Calculated properties

At the r2SCAN meta-GGA level, orthorhombic TaW$_{2}$Mo in No. 47 shows a real part of the dielectric function at 633 nm of -2.2 and an imaginary relative permittivity (2nk) at 633 nm of 23. According to r2SCAN meta-GGA, cubic Ti$_{2}$MnIr in No. 225 has a real part of the dielectric function at 633 nm of 24 and an imaginary relative permittivity (2nk) at 633 nm of 42. At the r2SCAN meta-GGA level, tetragonal NbPt$_{12}$Ga$_{3}$ in No. 123 shows a real part of the dielectric function at 633 nm of 12 and an imaginary relative permittivity (2nk) at 633 nm of 37. At the r2SCAN meta-GGA level, tetragonal BaAu$_{12}$ in No. 139 shows a real part of the dielectric function at 633 nm of -10 and an imaginary relative permittivity (2nk) at 633 nm of 11. At the r2SCAN meta-GGA level, hexagonal Zr$_{5}$ZnGe$_{3}$ in No. 193 shows a real part of the dielectric function at 633 nm of 6.0 and an imaginary relative permittivity (2nk) at 633 nm of 18. According to r2SCAN meta-GGA, tetragonal SrAgGa$_{3}$ in No. 107 has a real part of the dielectric function at 633 nm of -14 and an imaginary relative permittivity (2nk) at 633 nm of 13. According to r2SCAN meta-GGA, tetragonal PdCuIn$_{4}$ in No. 97 has a real part of the dielectric function at 633 nm of -13 and an imaginary relative permittivity (2nk) at 633 nm of 20. According to r2SCAN meta-GGA, monoclinic Na$_{2}$MgRhO$_{4}$ in No. 10 has a real part of the dielectric function at 633 nm of 4.3 and an imaginary relative permittivity (2nk) at 633 nm of 2.0. At the r2SCAN meta-GGA level, Y2Ir2Si in C2/c shows a real part of the dielectric function at 633 nm of 0.41 and an imaginary relative permittivity (2nk) at 633 nm of 15. According to r2SCAN meta-GGA, Mg3Ir4Si in I4/mmm has a real part of the dielectric function at 633 nm of 2.7 and an imaginary relative permittivity (2nk) at 633 nm of 13. At the r2SCAN meta-GGA level, Sc3Au2 in P4/mbm shows a real part of the dielectric function at 633 nm of -7.9 and an imaginary relative permittivity (2nk) at 633 nm of 13. According to r2SCAN meta-GGA, cubic VCo$_{3}$ in No. 221 has a real part of the dielectric function at 633 nm of -1.5 and an imaginary relative permittivity (2nk) at 633 nm of 48. At the r2SCAN meta-GGA level, B2 MnNi shows a real part of the dielectric function at 633 nm of -2.4 and an imaginary relative permittivity (2nk) at 633 nm of 15. According to r2SCAN meta-GGA, La2NiPt in Amm2 has a real part of the dielectric function at 633 nm of -2.7 and an imaginary relative permittivity (2nk) at 633 nm of 19. At the r2SCAN meta-GGA level, tetragonal Y$_{2}$Ru$_{5}$GeSi$_{2}$ in No. 127 shows a real part of the dielectric function at 633 nm of 9.6 and an imaginary relative permittivity (2nk) at 633 nm of 16. According to r2SCAN meta-GGA, hexagonal Ti$_{4}$C$_{2}$BiS in No. 187 has a real part of the dielectric function at 633 nm of -1.1 and an imaginary relative permittivity (2nk) at 633 nm of 18. At the r²SCAN+rVV10 level, Sn5TeSe5 in C2/m shows a real part of the dielectric function at 633 nm of 19 and an imaginary relative permittivity (2nk) at 633 nm of 24. At the r2SCAN meta-GGA level, orthorhombic ZrAuZnGa in No. 47 shows a real part of the dielectric function at 633 nm of 1.6 and an imaginary relative permittivity (2nk) at 633 nm of 14. At the r²SCAN+rVV10 level, Tl2CuAuSe4 in I-4 shows a real part of the dielectric function at 633 nm of 3.0 and an imaginary relative permittivity (2nk) at 633 nm of 8.3. At the r2SCAN meta-GGA level, hexagonal Ni$_{12}$Pd$_{2}$Si$_{7}$ in No. 174 shows a real part of the dielectric function at 633 nm of 0.20 and an imaginary relative permittivity (2nk) at 633 nm of 20. At the r2SCAN meta-GGA level, tetragonal Sr$_{2}$Cu$_{4}$As$_{3}$P in No. 115 shows a real part of the dielectric function at 633 nm of 2.2 and an imaginary relative permittivity (2nk) at 633 nm of 4.0. According to r2SCAN meta-GGA, tetragonal MoNi$_{5}$Zn$_{4}$ in No. 123 has a real part of the dielectric function at 633 nm of -7.8 and an imaginary relative permittivity (2nk) at 633 nm of 21. At the r2SCAN meta-GGA level, Ba2PdAg in P21/m shows a real part of the dielectric function at 633 nm of 0.13 and an imaginary relative permittivity (2nk) at 633 nm of 11. At the r2SCAN meta-GGA level, orthorhombic Sr$_{2}$Ir$_{3}$Sb$_{4}$ in No. 69 shows a real part of the dielectric function at 633 nm of 12 and an imaginary relative permittivity (2nk) at 633 nm of 19.